the reaction Ir(CH2CHCHCH2)Cp(g) + 30/13 H2O(g) → Ir(s) + 10/13 CpH(g) + CH2CHCHCH2(g) + 15/13 CO2(g) + 5/2 H2(g) was studied in optB88-vdW//rev-vdW-DF2 (remark: this method missed its lab check, putting depositions too far uphill), where its ZPE-uncorrected reaction energy (electronic energies only) equals 0.06 eV, its reaction free energy at 200 °C with each gas at 1 bar equals -1.78 eV, its reaction free energy at 300 °C with each gas at 1 bar equals -2.07 eV and its reaction free energy at 400 °C with each gas at 1 bar equals -2.36 eV.